Simulation summary

ωB97M-V//r2SCAN+rVV10 run on non-crystalline HfO2 with 6.7 surface OH groups per square nanometer, reaction [C4H9S]* + LaCp3 → C5H5* + [C4H9S]La(C5H5)2* (LaCp3 = tris(cyclopentadienyl)lanthanum) at a full inhibitor layer of butanethiol (bound by BuSH + OH* → C4H9S* + H2O; 3.3 per nm²), 1.19 nm² periodic slab model (remark: not checked against measurements; an unconfirmed saddle; one patch of a glass that a learned potential made) finished: apparent activation energy relative to the separated reactants = -0.19 eV, barrier height measured from the adsorbed state = 1.29 eV
r2SCAN+rVV10 run on TiN(111) fully covered by NH groups sitting where the next N atoms would be, reaction N-H* + MoOCl4 → N-MoOCl3* + HCl, 0.93 nm² periodic slab model (remark: not checked against measurements; the path was followed in a higher electronic state) finished: energy of the adsorbed products relative to the separated reactants = -1.39 eV, ΔE_des (gaseous product) = 0.46 eV